DFT results

We ran LAK on cubic Ac4SeS3Cl4 (space group P-43m) (remark: doubtful: it includes the strain energy of another functional's geometry) and found that its E_mix (ref. AcSCl and AcSeCl, both F-43m) is 2.900 meV atom⁻¹.
We ran r²SCAN on rhombohedral lanthanum scandium sulfide LaScS2 (space group R3m) (remark: doubtful) and found that its average vF is 3.474 10⁵ m/s.
We ran GGA-PBEsol on rhombohedral ordered PbSe0.2Te0.8 (space group R-3m) and found that its B0 is 46 GPa.
We ran GGA-PBEsol on D022 NbGa3 (uniaxial [001] strain of +0.8%) and found that its resistivity ρ at 300 K is 25 μΩ·cm.
When monoclinic ordered WSe0.25Te1.75 (space group Cm) is calculated with GW (G₀W₀@HSE06), the theoretical band-gap energy is 1.3 eV.
When FeB-type HfSi (space group Pnma) (at 7.5 GPa) is calculated with r²SCAN, the DOS within ~0.2 eV of EF is 0.198 states/eV per atom.
We ran PBEsol+D3 on tetragonal In4P2BiSb (space group P-4m2) and found that its E_f is 0.0 eV/atom.
We ran rVV10 on hexagonal ordered W0.75Mo0.25Te2 (space group P-6m2) and found that its theoretical band-gap energy is 0.7 eV.